Calculated properties

Si0.5Ge0.5(100)(2×1)-H with all dimer atoms singly H-terminated, reaction Si-H* + HfCl4 → Si-HfCl3* + HCl (ligand exchange on a hydrogen-ended surface), 1.22 nm² cell
functional: transition-state theory on HSE06-D3(BJ)//r2SCAN+rVV10
remark: not checked against measurements; one random arrangement of the alloy; the products lie above the transition state
log10 of the rate of crossing the barrier in s⁻¹ (from the gas at 1 Torr, per free site, 100 °C): -10.7
log10 of the rate of crossing the barrier in s⁻¹ (from the gas at 1 Torr, per free site, 200 °C): -8.0
log10 of the rate of crossing the barrier in s⁻¹ (from the gas at 1 Torr, per free site, 300 °C): -6.2
log10 of the rate of crossing the barrier in s⁻¹ (from the gas at 1 Torr, per free site, 400 °C): -5.0
log10 of the rate constant of crossing the barrier in s⁻¹ (from the adsorbed state, 100 °C): -7.7
log10 of the rate constant of crossing the barrier in s⁻¹ (from the adsorbed state, 200 °C): -3.3

amorphous SiO2 with 4.1 OH per nm², etch step (*O)3SiCl + HF(g) → (*O)2SiClF + *OH (HF breaking the Si-O back bond), at the Si that starts bonded to O at 1.61, O at 1.63, O at 1.64 and Cl at 2.01 Å, whose 1.64 Å bond breaks, 1.45 nm² cell
functional: transition-state theory on r2SCAN+rVV10
remark: this method missed its lab check on barriers; one patch of a glass that a learned potential made; one site of one small amorphous model; the surface is metastable, as it has a lower form
log10 of the rate of crossing the barrier in s⁻¹ (from the gas at 1 Torr, per free site, 250 °C): -3.6
log10 of the rate of crossing the barrier in s⁻¹ (from the gas at 1 Torr, per free site, 600 °C): -1.1
log10 of the rate constant of crossing the barrier in s⁻¹ (from the adsorbed state, 25 °C): -8.8
log10 of the rate constant of crossing the barrier in s⁻¹ (from the adsorbed state, 250 °C): 0.2
log10 of the rate constant of crossing the barrier in s⁻¹ (from the adsorbed state, 600 °C): 5.0

Si(100)-(2×1), with one H on each dimer atom, etch step (*Si)2(*SiH)SiH + H2O(g) → (*Si)2SiH(OH) + *SiH2 (H2O breaking the Si-Si dimer bond), 1.18 nm² cell
functional: transition-state theory on RPBE//r2SCAN+rVV10
remark: r2SCAN+rVV10 missed its lab check on barriers
log10 of the rate of crossing the barrier in s⁻¹ (from the gas at 1 Torr, per free site, 25 °C): -22.6
log10 of the rate of crossing the barrier in s⁻¹ (from the gas at 1 Torr, per free site, 250 °C): -11.7
log10 of the rate of crossing the barrier in s⁻¹ (from the gas at 1 Torr, per free site, 600 °C): -5.8

β-Si3N4(0001) surface with 6.0 NH2 and 6.0 NH groups per nm², etch step (*N)2(*NH)Si(NH2) + H2O(g) → (*N)2Si(NH2)(OH)···*NH2 (H2O adding across the Si-N back bond (to *NH)), 1.50 nm² cell
functional: transition-state theory on r2SCAN+rVV10
remark: this method missed its lab check on barriers
log10 of the rate of crossing the barrier in s⁻¹ (from the gas at 1 Torr, per free site, 25 °C): -22.3
log10 of the rate of crossing the barrier in s⁻¹ (from the gas at 1 Torr, per free site, 250 °C): -12.0
log10 of the rate of crossing the barrier in s⁻¹ (from the gas at 1 Torr, per free site, 600 °C): -6.4
log10 of the rate constant of crossing the barrier in s⁻¹ (from the adsorbed state, 25 °C): -18.7
log10 of the rate constant of crossing the barrier in s⁻¹ (from the adsorbed state, 250 °C): -5.6
log10 of the rate constant of crossing the barrier in s⁻¹ (from the adsorbed state, 600 °C): 1.3